Computed values

Within r2SCAN, LaPt3Ga4 (P4/mmm) is found to have a size of the Ga NMR quadrupolar coupling CQ of 7.45 MHz and a frequency of the uppermost Ga NQR line of 3.85 MHz.
orthorhombic V2CoRh3 (Cmmm) was studied in r2SCAN, where its size of the Co NMR quadrupolar coupling CQ equals 29.1 MHz and its frequency of the uppermost Co NQR line equals 6.07 MHz.
Within r2SCAN+rVV10, monoclinic CsNaInI3 (P21/m) is found to have a size of the Na NMR quadrupolar coupling CQ of 0.611 MHz, a frequency of the uppermost Na NQR line of 0.328 MHz, an electric field gradient Vzz at In of 3.33 ×10²¹ V/m², an indium electric field gradient (EFG) asymmetry parameter of 0.88, a size of the In NMR quadrupolar coupling CQ of 62.2 MHz and a frequency of the uppermost In NQR line of 9.69 MHz.
Within r2SCAN, tetragonal Sr2CrPt3As4 (P-4m2) is found to have a size of the Cr NMR quadrupolar coupling CQ of 5.16 MHz and a frequency of the uppermost Cr NQR line of 2.94 MHz.
SrCaLa2In4 (R-3m) was studied in r2SCAN, where its size of the Ca NMR quadrupolar coupling CQ equals 0.090 MHz, its frequency of the uppermost Ca NQR line equals 0.019 MHz, its electric field gradient Vzz at La equals 0.35 ×10²¹ V/m², its lanthanum electric field gradient (EFG) asymmetry parameter equals 0.00, its size of the La NMR quadrupolar coupling CQ equals 1.72 MHz and its frequency of the uppermost La NQR line equals 0.369 MHz.
Within r2SCAN, Mn2Pt5Zn (Pbam) is found to have a size of the Zn NMR quadrupolar coupling CQ of 7.06 MHz and a frequency of the uppermost Zn NQR line of 1.95 MHz.
Within r2SCAN+rVV10, triclinic Cr(C3H6O)2(SCN)2 (P-1) is found to have a size of the Cr NMR quadrupolar coupling CQ of 13.0 MHz, a frequency of the uppermost Cr NQR line of 6.95 MHz, an electric field gradient Vzz at O of -15.8 ×10²¹ V/m², an oxygen electric field gradient (EFG) asymmetry parameter of 0.06, a size of the O NMR quadrupolar coupling CQ of 9.80 MHz and a frequency of the uppermost O NQR line of 2.94 MHz.
orthorhombic Ca2MnTcN4 (Pmmn) was studied in r2SCAN, where its size of the Mn NMR quadrupolar coupling CQ equals 15.4 MHz, its frequency of the uppermost Mn NQR line equals 4.57 MHz, its electric field gradient Vzz at Tc equals 3.66 ×10²¹ V/m², its technetium electric field gradient (EFG) asymmetry parameter equals 0.02, its size of the Tc NMR quadrupolar coupling CQ equals 11.4 MHz and its frequency of the uppermost Tc NQR line equals 1.90 MHz.
Within r2SCAN+U, rhombohedral BiCrO3 (R-3c) is found to have a size of the Cr NMR quadrupolar coupling CQ of 2.52 MHz, a frequency of the uppermost Cr NQR line of 1.26 MHz, an electric field gradient Vzz at O of 2.56 ×10²¹ V/m², an oxygen electric field gradient (EFG) asymmetry parameter of 0.18, a size of the O NMR quadrupolar coupling CQ of 1.58 MHz and a frequency of the uppermost O NQR line of 0.471 MHz.
orthorhombic CsAu2AsSe4 (I222) was studied in r2SCAN+rVV10, where its size of the As NMR quadrupolar coupling CQ equals 6.95 MHz, its frequency of the uppermost As NQR line equals 3.56 MHz, its electric field gradient Vzz at Se equals 45.8 ×10²¹ V/m² and its selenium electric field gradient (EFG) asymmetry parameter equals 0.83.
monoclinic Zr4CoCuAs2 (Pm) was studied in r2SCAN, where its size of the Cu NMR quadrupolar coupling CQ equals 17.6 MHz and its frequency of the uppermost Cu NQR line equals 9.99 MHz.
monoclinic Ba4La2RuSbO12 (C2/m) was studied in r2SCAN, where its size of the Ru NMR quadrupolar coupling CQ equals 5.33 MHz, its frequency of the uppermost Ru NQR line equals 1.45 MHz, its electric field gradient Vzz at Sb equals 0.34 ×10²¹ V/m², its antimony electric field gradient (EFG) asymmetry parameter equals 0.96, its size of the Sb NMR quadrupolar coupling CQ equals 4.43 MHz and its frequency of the uppermost Sb NQR line equals 1.18 MHz.